{"compound": "intermediate 2 of the aqueous Hf(OH)3-OHf(OH)3 + H3PO4 reaction (Hf-O bond breaking, cluster model of HfO2)", "system": "1 further explicit water, etchant at 1 mol/L, a path on which the metal first binds the new group; at this point: with the bond whole and a new group other than water on the metal", "method": "ωB97M-V/SMD//B3LYP-D4", "Hf-O Wiberg bond order (bond to the leaving group)": 0.38, "intrinsic atomic orbital charge on the central Hf [e]": 1.79, "intrinsic atomic orbital charge on the leaving O [e]": -0.81}
{"compound": "N impurity at the coincidence interface of (111)-oriented Cu and (110)-oriented Mo", "system": "one solute atom per 1.11 nm², matched at 10:8 surface cells, rotated by 5.3°, Mo strained by 0.3% and -1.7%", "method": "PBEsol", "remark": "the same calculation in r2SCAN missed its lab check; an idealized interface, with no sites tried inside the Mo; the conductor would break within itself first", "Rice-Wang change in the work of separation per solute atom (negative if embrittling) (solute on the Cu fracture surface) [eV]": 1.67}
{"compound": "reaction Ru(cymene)(chd)* → Ru(cymene)* + chd* on Ru(10-15) precovered with 5.9 NH per nm²", "system": "1.69 nm² cell, chd: 1,3-cyclohexadiene, cymene: p-cymene", "method": "r2SCAN+rVV10//rev-vdW-DF2", "remark": "the same calculation in rev-vdW-DF2 missed its lab check on clean surfaces' barriers; the layer rearranges into a higher form than its reference, and a lower one may exist; the search may have missed a lower arrangement of the layer", "energy of the transition state relative to the gas-phase reactant [eV]": -2.60, "energy of the transition state less that on the clean surface, both relative to the gas [eV]": 3.26}
{"compound": "amorphous-phase GeSe", "system": "reaction Ge-Ge + HCl → Ge-Cl + H-Ge of one molecule with one Ge-Ge bond, lowest found in a search over such bonds", "method": "rev-vdW-DF2 on r2SCAN+rVV10 geometries", "remark": "barely checked against measurements; a learned potential made the glass; probably about 0.2 eV too low, to judge by coupled cluster on molecules; the molecule may have easier ways to react; the attacked bond doesn't fully break", "transition-state energy (relative to the free gas and the empty glass) [eV]": 0.83}
{"compound": "amorphous mixed oxide of indium, gallium and zinc in the atomic proportions 3:1:1", "system": "In atom (with a share of the trapped electrons; neighbours O at 2.12, 2.16, 2.18 and 2.44 Å; nearest metal Ga at 2.70 Å; 1.44 Å from the defect) at an O vacancy with one H 2.9 Å away (charge -1; as H on metal; the missing O was bonded to 2 In, 1 Ga and 1 Zn; the metals nearest to the vacant site are In at 1.4 Å, Ga at 1.7 Å, In at 2.5 Å, Zn at 2.5 Å and In at 3.6 Å)", "method": "r2SCAN ΔSCF", "remark": "not checked against measurements; a learned potential made the glass; metals trap two of the electrons, and in HSE06 such forms are almost never as stable as charge +1; without the cell's charged background, about 0.2 eV higher per unit of positive charge", "core-level In 3d binding-energy shift (relative to its element's mean in the defect-free film) [eV]": -0.21}
{"compound": "a free-standing (001) film of 6 cation layers cut from polar orthorhombic (Pca21) Hf0.5Zr0.5O2", "system": "polar axis c, Hf and Zr in alternate planes, 1×2 cell, with 2 × (OH⁻ added on the positive face and H⁺ added on the negative face), doped with 1 Mg for Hf and 1 O vacancy per 53 Å² cell, dopants in the outermost cation layer at the polarization's positive face", "method": "r2SCAN on r2SCAN+rVV10 geometries", "remark": "the same calculation in r2SCAN+rVV10 missed its lab check; the doped film is only metastable with the dopants in the middle; includes a rearrangement of a face with the dopants in the middle", "segregation energy from the film's middle (negative if favorable) [eV per Mg]": -0.602}
{"compound": "gaseous SbCl3(OMe2)", "system": "name: trichloro(dimethyl ether)antimony", "method": "ωB97X-D3(BJ)", "zero-point energy [eV]": 2.328}
{"compound": "bare C54-TiSi2(001)", "system": "surface Ti atom (bonded to 7 Si, and to F of the adsorbate; level with the adsorbate-free surface's top heavy atom) beside reacted SF4 (split into S (on Si and Ti), 3 × F (on Ti) and F (on Si and Ti)), coverage 0.64 per nm²", "method": "r2SCAN ΔSCF on r2SCAN+rVV10 geometries", "remark": "its lab check passed, but had no case like this; the thin slab distorts; the surface is metastable, as it has a lower form; its calibration, in a metal, may not carry over; other products may be lower", "core-level Ti 2p3/2 binding energy (from the Fermi level, calibrated to one measured line) [eV]": 453.87}
{"compound": "In2O3 with an amorphous structure", "system": "O atom (bonded to 4 In; 2.73 Å from the defect) at an O vacancy holding two H (charge 0; as two H on metals; the missing O was bonded to 4 In; nearest metals In at 2.0 Å, In at 2.2 Å, In at 2.3 Å, In at 2.4 Å and In at 3.3 Å)", "method": "r2SCAN", "remark": "such values missed their lab check; a learned potential made the glass", "quadrupole coupling C_Q of ¹⁷O [MHz]": 1.33, "field-gradient asymmetry η": 0.66}
{"compound": "hydroxylated beta-Ga2O3 (010) surface with 5.8 terminal and 5.8 bridging OH groups per square nanometre", "system": "reaction O-GaEt2* + O3 → O-GaEt(CH2CH2-OOOH)* (oxidant's insertion; following O-H* + GaEt3 → O-GaEt2* + C2H6; the grafted Ga is bonded to one O and one OH of the surface), 1.37 nm² cell", "method": "transition-state theory on HSE06-D3(BJ)//r2SCAN+rVV10", "remark": "not checked against measurements; a higher saddle may lie on the way; a lower path may exist; one determinant describes ozone poorly", "log10 of the rate of crossing the barrier in s⁻¹ (from the gas at 1 Torr, per free site, 300 °C)": -0.2, "log10 of the rate of crossing the barrier in s⁻¹ (from the gas at 1 Torr, per free site, 400 °C)": 0.1}
{"compound": "surface reaction H2O2(ads) → 2 OH(ads) on Mo(110) with 2.3 preadsorbed acetylacetonate ligands per nm²", "system": "1.75 nm² cell, acac: acetylacetonate", "method": "harmonic transition-state theory on rev-vdW-DF2", "remark": "this method missed its lab check on clean surfaces' barriers; the layer rearranges into a lower form than its reference; the layer has a lower arrangement that the search missed; no saddle, as the path falls straight to the products; may be too fast, as any rise to the separated fragments isn't counted; a reactant or product has no intact minimum", "log10 of the backward rate constant in s⁻¹ (300 °C, per site at unit coverages)": -28.6}
{"compound": "clean m-ZrO2(-111) surface with an adsorbed W_4 cluster", "system": "lowest flat-lying form", "method": "r2SCAN+rVV10", "shortest W-W distance within the cluster [Å]": 2.33, "shortest distance to a surface O atom [Å]": 2.01, "net Bader charge on the cluster [e]": 0.77, "net Hirshfeld spin moment on the cluster [μB]": 1.8, "adhesion energy against the free cluster frozen in this shape (positive if bound) [eV]": 7.87}
{"compound": "antipolar Pbca Hf0.5Zr0.5O2 (001) slab in vacuum (6 cation layers)", "system": "indexed on a 10.0 × 5.2 × 5.1 Å cell, Hf and Zr in alternate planes, bare, doped with 1 Ti for Hf per 53 Å² cell, dopants in the second cation layer", "method": "r2SCAN on r2SCAN+rVV10 geometries", "remark": "not checked against measurements; includes a lasting rearrangement of the host", "solution energy (taking up rutile TiO2 and giving off monoclinic HfO2) [eV per Ti]": 0.263, "change on doping in the vacuum-level step (face near the dopants minus far face) [eV]": 0.77}
{"compound": "B-Nb2O5", "space_group": "C2/c", "system": "interstitial W", "method": "DD-RSH-CAM", "remark": "a lower state may be missing; an unsure finite-size correction; the guest may have taken a host atom's site; this method missed its lab check on levels", "zero phonon line (hole capture at charge +5) [eV]": 3.12, "relaxation energy (hole capture at charge +5) [eV]": 1.36, "mean phonon energy (hole capture at charge +5) [meV]": 83, "lower bound on the Huang Rhys factor (hole capture at charge +5)": 16.4, "classical barrier to nonradiative capture (hole capture at charge +5) [eV]": 0.57, "emission peak if radiative (hole capture at charge +5) [eV]": 1.76}
{"compound": "amorphous-phase CaMgSi2O6", "system": "reaction Mg-O + NH3 → Mg-NH2 + H-O of one molecule with one Mg-O bond, at one 1.99 Å bond picked as typical, with the attacked Mg bonded to 5 O, and the leaving O to 1 Si, 1 Mg and 1 Ca at angles of 101° and 114° to the bond", "method": "PBE0-D3(BJ) on r2SCAN+rVV10 geometries", "remark": "barely checked against measurements; a learned potential made the glass; other bonds change too; probably about 0.2 eV too low, to judge by coupled cluster on molecules; the search is unsure in glasses with a metal; the product is barely a minimum", "transition-state energy (relative to the free gas and the empty glass) [eV]": 1.77}
{"compound": "amorphous ternary oxide containing gallium and zinc in a mole ratio of 1 to 1", "system": "Zn atom (with a share of the trapped electrons; neighbours O at 1.93, 2.13 and 2.21 Å; nearest metal Ga at 2.39 Å; 1.84 Å from the defect) at an O vacancy (charge 0; the missing O was bonded to 2 Ga and 1 Zn; nearest metals Ga at 1.4 Å, Zn at 1.8 Å, Ga at 2.0 Å, Zn at 3.1 Å and Zn at 3.2 Å)", "method": "r2SCAN", "remark": "not checked against measurements; a learned potential made the glass; with the core hole its sign may differ", "initial-state Zn 1s binding-energy shift (relative to its element's mean in the defect-free film) [eV]": 0.57, "initial-state Zn 1s binding-energy shift (relative to the same atom without the defect) [eV]": 0.47}
{"compound": "Sr_Hf–V_O complex at the 180° (100) domain wall in orthorhombic Pca2_1 Hf0.5Zr0.5O2", "system": "with the tetragonal pattern reversed and the polar layers in register, cations ordered in planes that alternate along c, charge 0, defect at (0, 0, 0) and (0.25, -0.25, 0.25) of the non-polar parent's cell, 3-fold O site, one defect per 51 Å² of wall, wall moving with oxygen crossing the cation plane", "method": "LDA on r2SCAN+rVV10 geometries", "remark": "not checked against measurements", "barrier for the same area of wall without the defect [eV]": 0.138}
{"compound": "osmium monosilicide (OsSi)", "space_group": "Pm-3m, No. 221", "system": "freestanding 1.78 nm (111) film, 21 atomic layers, both faces Si-terminated, 300 K, current along [1-21]", "method": "RPBE on rescaled r2SCAN geometries", "remark": "not checked against measurements", "ballistic conductance per width (Fermi level shifted by -0.2 eV) [G₀/nm]": 13.5, "ballistic conductance per width (Fermi level shifted by -0.1 eV) [G₀/nm]": 13.1, "ballistic conductance per width (Fermi level shifted by +0.1 eV) [G₀/nm]": 9.31, "ballistic conductance per width (Fermi level shifted by +0.2 eV) [G₀/nm]": 8.43}
{"compound": "Si(110), with one H on each top Si atom", "system": "etch step (*Si)(*SiH)SiCl2 + Cl(g) → (*SiH)SiCl3 + *Si• (Cl• breaking the Si-Si back bond; once the site has reacted with 1 HCl), 1.25 nm² cell", "method": "r2SCAN+rVV10", "remark": "not checked against measurements; other bonds change too; without the halogen atom's spin-orbit coupling", "reaction energy (from the separated reactants to the product) [eV]": -3.19}
{"compound": "pristine W(110)", "system": "F atom (bonded to 3 W of the surface; one of 2 alike) of reacted SF4 (split into S (on W) and 4 × F (on W)), coverage 0.88 per nm²", "method": "r2SCAN+rVV10", "remark": "other products may be lower", "shortest bond length F-W (to the surface) [Å]": 2.11, "longest bond length F-W (to the surface) [Å]": 2.50, "height above the adsorbate-free surface's top heavy atom [Å]": 1.5}
{"compound": "rutile SnO2(110) fluorinated to a coverage of 9.3 F atoms/nm²", "system": "reaction Sn* + pyridine(g) → Sn(py)* (py = pyridine) at a top Sn atom (originally bonded to 5 O and 1 F), 1.29 nm² cell", "method": "rev-vdW-DF2//r2SCAN+rVV10", "remark": "not checked against measurements; a state may be metastable; sensitive to the slab's thickness", "reaction energy of the ligand's uptake [eV]": 0.33}
{"compound": "SiClF2CH3 + HF → SiClF3 + CH4 (gas-phase protonolysis)", "method": "PBE0-D3(BJ)//ωB97X-D3(BJ)", "remark": "the same calculation in ωB97M-V missed its lab check on activation energies", "activation enthalpy at 298 K (from separated reactants, singlet path) [kJ/mol]": 140.8}
{"compound": "gas-phase Zr(N(CH3)2)4 + H -> Zr(CH3NCH2)(N(CH3)2)3 + H2", "method": "r2SCAN-D4//ωB97X-D3(BJ)", "remark": "the same calculation in ωB97M-V missed its lab check on activation energies", "activation enthalpy at 298 K (from separated reactants, doublet path) [kJ/mol]": -21.9}
{"compound": "reaction Ni(CH2CHCH2)(Cp)* → Ni(Cp)* + CH2CHCH2* on Al-terminated Ni2Al3(10-11)", "method": "harmonic transition-state theory on rev-vdW-DF2", "remark": "this method missed its lab check on barriers", "log10 of the forward rate constant in s⁻¹ (200 °C)": 9.8, "log10 of the forward rate constant in s⁻¹ (300 °C)": 10.3, "log10 of the forward rate constant in s⁻¹ (400 °C)": 10.7, "log10 of the backward rate constant in s⁻¹ (300 °C, per site at unit coverages)": -19.8, "log10 of the reaction probability per collision from the gas (300 °C)": 0.0}
{"compound": "the reaction PtO(Cp)* → PtO* + (Cp)* on Pt(111)", "method": "harmonic transition-state theory on optB88-vdW//rev-vdW-DF2", "remark": "the same calculation in rev-vdW-DF2 missed its lab check on barriers; an adsorbate's ring lies on the surface, and has nearly left its metal", "log10 of the forward rate constant in s⁻¹ (200 °C)": 6.1, "log10 of the forward rate constant in s⁻¹ (300 °C)": 7.4, "log10 of the forward rate constant in s⁻¹ (400 °C)": 8.3}
{"compound": "(001)-oriented polar orthorhombic Hf0.5Zr0.5O2 (space group Pca2_1) between short-circuited (110)-oriented molybdenum electrodes", "system": "8 cation planes thick, ordered alloy, bcc Mo strained to fit the film, abrupt single-domain model, polarization counted from cubic fluorite, with Nb in place of the metal of the electrode's first plane at its top interface, polarized toward the top interface", "method": "PBEsol on r2SCAN+rVV10 geometries", "remark": "not checked against measurements", "shift of the top interface's electron barrier from the unmodified interface's [eV]": -0.26}
{"compound": "BN", "space_group": "F-43m", "system": "Be on B's site next to a vacancy of N, charge 0, atom: N with 3 B at 1.52 to 1.54 Å and 1 Be at 1.63 Å, 1.6 Å from the defect", "method": "r2SCAN ΔSCF", "remark": "such values missed their lab check", "core-level N 1s binding-energy shift (relative to the perfect crystal) [eV]": -0.95, "initial-state part of the N 1s shift (relative to the perfect crystal) [eV]": -1.04, "final-state (screening) part of the N 1s shift (relative to the perfect crystal) [eV]": 0.09}
{"compound": "moly disilicide (MoSi2)", "space_group": "I4/mmm, No. 139", "system": "vacancy-mediated migration of Y, on Mo's site, paired with a vacancy of Mo", "method": "RPBE on r2SCAN geometries", "remark": "not checked against measurements; may not be converged with the cell's size", "solute-vacancy binding energy (positive if they attract) [eV]": 0.34}
{"compound": "Si3H8* → SiH3SiHSiH3* + H* on Si-terminated IrSi(011) (b < a < c) with 5.1 F nm⁻² preadsorbed", "system": "1.57 nm² cell", "method": "RPBE//rev-vdW-DF2", "remark": "not checked against measurements; an adsorbed state may be short-lived; it may split as it lands; a bond is so stretched that an adsorbate may be little more than its pieces", "reaction energy (each species adsorbed separately) [eV]": -1.47}
{"compound": "initially bare 4H-SiC(11-20), after adsorbing 7.5 H per nm²", "system": "1.07 nm² cell", "method": "r2SCAN+rVV10", "remark": "from a provisional projection", "mean H-C ICOHP (added H bonded to 1 C) [eV]": -7.99, "mean H-C bond order ICOBI (added H bonded to 1 C)": 0.90}
{"compound": "substitutional W on the Hf site adjacent to a S vacancy in freestanding single-layer 1T-HfS2", "method": "r2SCAN+rVV10", "remark": "depends on the cell's size; not checked against measurements", "formation energy when neutral (from bcc W, hcp Hf and α-S) [eV]": 7.66}
{"compound": "O vacancy holding one H in amorphous In-W oxide (In:W = 14:1)", "system": "charge 0, with H bonded to W at 1.74 Å, In at 2.37 Å, and 2.27 Å from the nearest O", "method": "r2SCAN", "remark": "a learned potential made the glass", "Bader charge of H [e]": -0.39}